compound, space group, system, functional, result
Mg2Zn2SnGeO8, "C2/m, #12", -, SevenNet-l3i5 (machine-learned potential), frequency of the lowest Γ-point optical mode (negative values denote imaginary frequencies) 117.8 cm-1
CoAlSi, "P21/m, #11", 6 GPa, PBEsol, frequency of the lowest Γ-point optical mode (negative values denote imaginary frequencies) 183.2 cm-1
BaPbHgO2Br2, Cm, -, PBEsol, "frequency of the lowest Γ-point optical mode (negative values denote imaginary frequencies) 49.02 cm-1; direction-averaged optical dielectric constant 4.940; n_avg (long-wavelength limit, mean over directions) 2.223"
ZrTiNb2Si2, "P4mm, #99", -, PBEsol, frequency of the lowest Γ-point optical mode (negative values denote imaginary frequencies) 136.6 cm-1
BiPO4, "Cmcm, #63", 2 GPa, r2SCAN, "frequency of the lowest Γ-point optical mode (negative values denote imaginary frequencies) -37.60 cm-1; direction-averaged optical dielectric constant 3.977; n_avg (long-wavelength limit, mean over directions) 1.994"
BiGaF6, "R-3, #148", "(11-20) biaxial strain, ε = +1%", HSE06, frequency of the lowest Γ-point optical mode (negative values denote imaginary frequencies) 65.53 cm-1
SrCO3, "R3m, #160", -, r2SCAN, frequency of the lowest Γ-point optical mode (negative values denote imaginary frequencies) 138.7 cm-1
YBi3O4Se2, "Amm2, #38", "(001) biaxial strain, ε = -0.5%", r2SCAN, "frequency of the lowest Γ-point optical mode (negative values denote imaginary frequencies) 56.46 cm-1; direction-averaged optical dielectric constant 8.980; n_avg (long-wavelength limit, mean over directions) 2.997"
CaYCuAl, F-43m, -, r2SCAN, frequency of the lowest Γ-point optical mode (negative values denote imaginary frequencies) 68.40 cm-1
MgYPdCu, "F-43m, #216", -, PBEsol, frequency of the lowest Γ-point optical mode (negative values denote imaginary frequencies) 79.78 cm-1; e-ph coupling constant 0.670; mean free path le of conduction electrons at room temperature 4.614 nm
InGa5P5Sb, "P3m1, #156", "(0001)-plane biaxial strain: +2.4%, cell clamped out of plane", GFN1-xTB (tight binding), frequency of the lowest Γ-point optical mode (negative values denote imaginary frequencies) 30.26 cm-1
SrPtAl2, "R-3m, #166", -, PBEsol, frequency of the lowest Γ-point optical mode (negative values denote imaginary frequencies) 72.77 cm-1